formula & space group & theory & result \\
\hline
Ta5Ge & P2/m, No. 10 & rev-vdW-DF2 & density of states within about 0.4 eV of the Fermi level 0.798 states/eV per atom \\
V7Cr & P-4m2, No. 115 & r²SCAN & density of states within about 0.4 eV of the Fermi level 1.175 states/eV per atom; highest zone-centre vibration of the computed cell 331.1 cm⁻¹; energy of mixing from Cr and V in the Pm-3n structure -0.763 meV/atom \\
NaLi2Se2S7 & Imm2, No. 44 & PBEsol+D3(BJ) & density of states within about 0.4 eV of the Fermi level 0.203 states/eV per atom \\
Ta6TiVCo4 & Amm2, No. 38 & HSE06 & density of states within about 0.4 eV of the Fermi level 0.657 states/eV per atom; highest zone-centre vibration of the computed cell 330.2 cm⁻¹ \\
TaVSn2 & Imm2, No. 44 & HSEsol & density of states within about 0.4 eV of the Fermi level 0.440 states/eV per atom; energy of mixing from VSn and TaSn in the P6/mmm structure 22.08 meV/atom \\
Pd5Ge7 & I4mm, No. 107 & SG4 & density of states within about 0.4 eV of the Fermi level 0.384 states/eV per atom \\
Ni2PbO4 & Fd-3m & PBEsol+SOC & density of states within about 0.4 eV of the Fermi level 0.537 states/eV per atom; largest spin moment on one atom 1.185 μB; largest orbital moment on one atom, in size 0.106 μB \\
CuRuCo4Ni4 & P2/m, No. 10 & optB88-vdW & density of states within about 0.4 eV of the Fermi level 1.267 states/eV per atom; spin polarisation near the Fermi level -42.32 %; largest spin moment on one atom 1.621 μB \\
Mg2ScWSO5 & P1, No. 1 & r2SCAN+D3(BJ)-ATM & density of states within about 0.4 eV of the Fermi level 0.386 states/eV per atom; energy of mixing from Mg2ScWO6 and Mg2ScWS6 in the R3 structure 78.81 meV/atom \\
Fe6CoNi3 & Amm2, No. 38 & SOGGA & density of states within about 0.4 eV of the Fermi level 1.161 states/eV per atom; spin polarisation near the Fermi level -0.35 %; largest spin moment on one atom 2.437 μB \\
TaMoN2 & P321, No. 150 & SG4 & density of states within about 0.4 eV of the Fermi level 0.526 states/eV per atom \\
Mg2MnRuAl2 & Cmmm, No. 65 & PBEsol & density of states within about 0.4 eV of the Fermi level 0.599 states/eV per atom; spin polarisation near the Fermi level -35.83 %; highest zone-centre vibration of the computed cell 388.5 cm⁻¹; largest spin moment on one atom 2.727 μB; energy of mixing from MgRuAl and MgMnAl in the Pmmm structure -16.51 meV/atom \\